According to PBEsol, a neutral tellurium vacancy defect (Vac_Te) (next to 3 Ge and 3 Sb) in a sheet of GeSb2SeTe3 (28 atoms/cell) has a z_max − z_min of the atomic positions of 10.60 Å, an average nearest-neighbor outward relaxation at the defect site of -0.093 Å and a largest atomic shift in the host crystal of 0.343 Å.
According to PBE, a neutral tellurium vacancy defect (Vac_Te) (6-fold site) in a sheet of GeBi2Se2Te2 (28 atoms/cell) has a z_max − z_min of the atomic positions of 10.93 Å, an average nearest-neighbor outward relaxation at the defect site of -0.079 Å and a largest atomic shift in the host crystal of 0.326 Å.
At the r2SCAN level, phosphorus on the oxygen site (P_O) in a sheet of WO2 (4.17% P-doped) shows a z_max − z_min of the atomic positions of 3.056 Å, a mean dopant-site bond length (CN = 3) of 2.412 Å and a per-atom area change ΔA/A_0 of 1.486 %.
According to PBE, bismuth on the niobium site (Bi_Nb) in a sheet of NbSe2 (14.3% Bi-doped) has a z_max − z_min of the atomic positions of 3.419 Å, a mean dopant-site bond length (CN = 6) of 2.897 Å and a per-atom area change ΔA/A_0 of 5.387 %.
At the PBEsol level, phosphorus on the tellurium site (P_Te) (next to 1 Hf and 2 Pt) in a sheet of HfPtSe3Te (16.7% P-doped) shows a z_max − z_min of the atomic positions of 3.711 Å, a mean dopant-site bond length (CN = 3) of 2.456 Å and a per-atom area change ΔA/A_0 of -1.268 %.
At the rev-vdW-DF2 level, a nanosheet of LiNH2O3 [P2_1/c] (1 layer thick) shows a z_max − z_min of the atomic positions of 5.742 Å, a unit cell dimension a of 3.300 Å and a length of lattice vector b of 5.928 Å.
According to PBE, a neutral selenium vacancy defect (Vac_Se) in a sheet of GeSSe (36 atoms/cell) has a z_max − z_min of the atomic positions of 3.061 Å, an average nearest-neighbor outward relaxation at the defect site of 0.293 Å and a largest atomic shift in the host crystal of 0.294 Å.
According to PBEsol, As substituting for Se (site 3 of 3) in a sheet of In2Ga2Se3Te (8.33% As) has a z_max − z_min of the atomic positions of 5.326 Å, a mean dopant-site bond length (CN = 3) of 2.488 Å and a per-atom area change ΔA/A_0 of -0.143 %.
At the PBE level, a neutral tellurium-on-selenium antisite defect (Te_Se) (6-fold site) in a sheet of ordered Sc2Se1.5Te1.5 (20 atoms/cell) shows a z_max − z_min of the atomic positions of 7.064 Å, an average nearest-neighbor outward relaxation at the defect site of 0.094 Å and a largest atomic shift in the host crystal of 0.135 Å.
According to PBEsol, a thin (001)-oriented layer of NbH (thickness ≈ 8 Å, Br substituted for the outermost H) has a z_max − z_min of the atomic positions of 9.209 Å and a distance from a substituent to the closest unsubstituted atom of the slab of 2.740 Å.
According to PBEsol, a neutral selenium vacancy defect (Vac_Se) in a sheet of WSeTe (36 atoms/cell) has a z_max − z_min of the atomic positions of 3.705 Å, an average nearest-neighbor outward relaxation at the defect site of -0.074 Å and a largest atomic shift in the host crystal of 0.186 Å.
At the PBEsol level, a neutral selenium vacancy defect (Vac_Se) (next to 2 Bi and 1 Sb) in a sheet of BiSbSe2Te (20 atoms/cell) shows a z_max − z_min of the atomic positions of 7.167 Å, an average nearest-neighbor outward relaxation at the defect site of -0.056 Å and a largest atomic shift in the host crystal of 0.161 Å.
At the PBEsol level, a neutral selenium vacancy defect (Vac_Se) (site 2 of 3) in a sheet of ordered GeS0.25Se0.75 (32 atoms/cell) shows a z_max − z_min of the atomic positions of 2.682 Å, an average nearest-neighbor outward relaxation at the defect site of -0.222 Å and a largest atomic shift in the host crystal of 0.580 Å.
At the PBE+D3(BJ) level, a nanosheet of AuBr [P4_2/ncm] (1 layer thick) shows a z_max − z_min of the atomic positions of 4.074 Å, a unit cell dimension a of 5.783 Å and a length of lattice vector b of 5.969 Å.
According to PBE, a (111) film of CdF2 (about 10 Å thick, with H for the outermost F) has a z_max − z_min of the atomic positions of 7.731 Å and a distance from a substituent to the closest unsubstituted atom of the slab of 2.338 Å.
According to PBEsol, a thin (11-20)-oriented layer of AlCu (thickness ≈ 10 Å, Ga substituted for the outermost Al) (remark: doubtful) has a z_max − z_min of the atomic positions of 8.357 Å.